According to BLYP, trigonal GaSiO3 [P-31m, no. 162] has a mean electron mass of 0.35 electron masses. At the LDA level, LiCaBN2 [I-4m2] shows a mean electron mass of 0.53 electron masses. According to HSE06, BaLaO6I [P312] (on the lattice of BaLuO6I) has a mean electron mass of 0.62 electron masses. According to vdW-DF2, SrZnO2 [R-3m] (+2% biaxial strain in the (10-10) plane, other dimensions held) has a mean electron mass of 0.47 electron masses. According to HSE06, SrCuTeF [P4/nmm] has a mean electron mass of 0.32 electron masses. According to PBEsol+D3(BJ), 2H delafossite copper gallium oxide (-1% uniaxial strain along [0001]) has a mean electron mass of 0.48 electron masses. According to LDA, triclinic C4H5N3O2 [P1, no. 1] (-2% uniaxial strain along [010]) (remark: doubtful) has a mean electron mass of 2.65 electron masses. According to HSE06, rhombohedral Rh3Li2NaS6 [R-3, no. 148] (+1.6% uniaxial strain along [0001]) has a mean electron mass of 0.56 electron masses. According to optPBE-vdW, rutile titania (remark: doubtful) has a mean electron mass of 0.86 electron masses. As measured, TiO2 (anatase, I41/amd) has an electron mass of 1 m_e (approximate). According to HISS+SOC, monoclinic Cd2UO5 [C2/c, no. 15] (remark: doubtful) has a mean electron mass of 7.65 electron masses. At the r2SCAN level, RaAg2SiS4 [I222] (+3.6% shear strain between [010] and [001]) shows a mean electron mass of 0.28 electron masses. According to LAK, orthorhombic lutetium tantalate [Cmc2_1, no. 36] (+3% uniaxial strain along [001]) has a mean electron mass of 1.60 electron masses. At the PBEsol level, triclinic Fr5BrClI3 [P1, no. 1] (P1 order with 40% unlike pairs) shows a mean electron mass of 0.31 electron masses. According to r2SCAN, MgZnSe2 [R3m] (+2.4% biaxial strain in the (10-10) plane, other dimensions held) has a mean electron mass of 0.16 electron masses. According to HSE06+D3, Lu2CCl2 [R-3m] has a mean electron mass of 0.51 electron masses. According to r2SCAN, θ-aluminum oxide (remark: doubtful: the differences between the cells may be largely numerical noise or rounding) has a mean electron mass of 0.39 electron masses. According to LDA, vacancy-ordered double perovskite Rb2PtCl6 [Fm-3m] (+1% biaxial strain in the (001) plane) (remark: doubtful: the result may have an error that comes from the set-up or the analysis) has a mean electron mass of 0.69 electron masses. At the SCAN level, orthorhombic CrFCl2 [Immm, no. 71] (remark: doubtful) shows a mean electron mass of 1.25 electron masses. According to optPBE-vdW, triclinic C6H5BrN2 [P-1, no. 2] (at 2 GPa) (remark: doubtful) has a mean electron mass of 4.14 electron masses. According to rev-vdW-DF2, PbNb2O2F8 [P-1] (remark: doubtful) has a mean electron mass of 4.37 electron masses. At the PBEsol level, tetragonal In2MgSiN4 [I-42m, no. 121] shows a mean electron mass of 0.18 electron masses. At the HSE12 level, hexagonal AuAgCs2S2 [P-6m2, no. 187] shows a mean electron mass of 0.08 electron masses. According to r2SCAN, Mg3Hg2STe4 [R3m] has a mean electron mass of 0.10 electron masses. At the PBEsol level, trigonal silver aluminium sulfide [P3m1, no. 156] (remark: doubtful) shows a mean electron mass of 0.37 electron masses. According to GFN1-xTB (tight binding), monoclinic MoWSSe3 [Pm, no. 6] (-1.6% uniaxial strain along [010]) (remark: doubtful: it relaxed to a cell whose proportions differ from the given one's by over 8%) has a mean electron mass of 0.74 electron masses. At the r2SCAN level, rhombohedral nickel(II) oxide [R-3m, no. 166] shows a mean electron mass of 1.06 electron masses. At the r2SCAN+D3(BJ) level, monoclinic C12H8AuN5O3 [C2, no. 5] (+0.75% biaxial strain in the (001) plane) shows a mean electron mass of 3.63 electron masses. At the r2SCAN level, monoclinic SnTi2Pb3O9 [Cm, no. 8] (remark: doubtful) shows a mean electron mass of 1.49 electron masses. At the SG4 level, ZnS [P3m1] shows a mean electron mass of 0.16 electron masses. When ZnS (hexagonal (C6v)) is measured, the electron mass is 0.28 m_e (single crystal). At the PBEsol level, CdHg3Mg4S2Se6 [Cm] (+2% uniaxial strain along [010]) (remark: doubtful: the gap is so narrow that the bands may be inverted) shows a mean electron mass of 0.06 electron masses. At the WC level, orthorhombic LiK2P [Cmcm, no. 63] shows a mean electron mass of 0.19 electron masses. According to r2SCAN, trigonal CdCuNaS2 [P3m1, no. 156] (at 4.5 GPa) has a mean electron mass of 0.20 electron masses.